Within r2SCAN+rVV10 with HSE06 band edges, a P63/mmc Ti3SiC2(0001)/F-43m BAs(110) Schottky contact (remark: this method failed a lab check: a barrier's change between two metals on one substrate) is found to have an n-type SBH of 1.17 eV and a p-type SBH of 0.589 eV.

Within r2SCAN+rVV10, Fm-3m ScSe(100) on Fm-3m Li2O(111) (remark: this method failed a lab check: work of separation) is found to have a W_sep of 0.486 J m-2.

P-421m BaS3(001) on top of P-4m2 HgCdTe2(100) [zincblende (110)] was studied in r2SCAN+rVV10 with HSE06 band edges, where its VBM of BaS3 relative to HgCdTe2 equals -1.52 eV and its CBM of BaS3 relative to HgCdTe2 equals 0.502 eV.

Pm-3m ZrRu(110) grown on R-3c GaBO3(10-11) was studied in r2SCAN+rVV10, where its shortest interatomic distance across the interface equals 2.13 angstrom and its potential step due to the interface dipole equals -0.114 eV.

Within r2SCAN+rVV10 with HSE06 band edges, C2/m MnPS3(001) on top of 4H SiC(0001)B, fit 2 is found to have a VBM of MnPS3 relative to SiC of -1.65 eV and a CBM of MnPS3 relative to SiC of -1.80 eV.

Within HSE06 + spin-orbit coupling, the Ge/In0.3125Ga0.6875As0.5P0.5 heterojunction on a (110) Ge substrate (remark: this method failed a lab check: barrier for electrons) is found to have a CBM of In0.3125Ga0.6875As0.5P0.5 relative to Ge of 0.0642 eV.

Within r2SCAN+rVV10, P21/m NbSe3(001) on Fm-3m Pb(110) is found to have a W_sep of 0.705 J m-2 and a shortest interatomic distance across the interface of 2.90 angstrom.

P-6m2 LiPd(10-10) on P2/c YTaO4(010) was studied in r2SCAN+rVV10 (remark: this method failed a lab check: work of separation), where its W_sep equals 0.908 J m-2.